RaBa2Br6 in Immm by r2SCAN+rVV10 -> density 4.71 g/cm³, cohesive energy 4.19 eV/atom
TiCoBe$_2$ in I4/mmm, no. 139 by r²SCAN -> density 5.00 g/cm³, energy above competing phases 103 meV/atom, cohesive energy 4.46 eV/atom, states at Fermi level 0.42 per eV per atom
MnFeAlO$_4$ in Imma, no. 74 by r2SCAN+U -> density 4.57 g/cm³, energy above competing phases 107 meV/atom
EuPtH$_3$ in Pm$\bar{3}$m, no. 221 by r²SCAN -> density 10.65 g/cm³, cohesive energy 3.61 eV/atom, states at Fermi level 0.17 per eV per atom
Rb$_2$NaAg$_2$O$_4$ in Cmcm, no. 63 by r²SCAN -> density 4.42 g/cm³, energy above competing phases 17 meV/atom, cohesive energy 3.08 eV/atom
CsYZn$_2$Po$_4$ in P$\bar{3}$m1, no. 164 by r²SCAN -> density 6.63 g/cm³, energy above competing phases 82 meV/atom, cohesive energy 2.86 eV/atom
Cs$_3$LiSn$_4$ in Pmmn, no. 59, NM calculation by r²SCAN -> density 4.07 g/cm³, cohesive energy 2.49 eV/atom
holmium scandate in Cmcm, no. 63 by optB86b-vdW -> density 7.29 g/cm³, energy above competing phases 33 meV/atom
Li$_2$NiMn$_2$O$_5$ in Immm, no. 71 by r2SCAN+U -> density 4.77 g/cm³, energy above competing phases 103 meV/atom
B1 holmium monotelluride by r²SCAN -> density 8.51 g/cm³, states at Fermi level 0.54 per eV per atom
Lu$_2$OSe$_2$ in P2$_1$/m, no. 11 by r2SCAN+rVV10 -> density 8.22 g/cm³, cohesive energy 6.21 eV/atom
Hf2SnTeSe4 in P3m1 by r2SCAN+rVV10 -> density 6.84 g/cm³, energy above competing phases 59 meV/atom, cohesive energy 4.94 eV/atom, states at Fermi level 0.13 per eV per atom
Ni$_2$FeTaO$_6$ in R3, no. 146 by r2SCAN+rVV10 -> density 7.28 g/cm³, energy above competing phases 34 meV/atom, cohesive energy 6.02 eV/atom
Mn$_2$RuPt in I4/mmm, no. 139 by GGA-PBE -> density 12.41 g/cm³, cohesive energy 5.26 eV/atom, states at Fermi level 0.52 per eV per atom
CaFe2O4-type NaRu$_2$O$_4$ by r²SCAN -> density 6.46 g/cm³, energy above competing phases 6 meV/atom, cohesive energy 4.87 eV/atom, states at Fermi level 0.28 per eV per atom
NaBaSb in P4/nmm, no. 129 by r²SCAN -> density 4.39 g/cm³, energy above competing phases 21 meV/atom, cohesive energy 2.94 eV/atom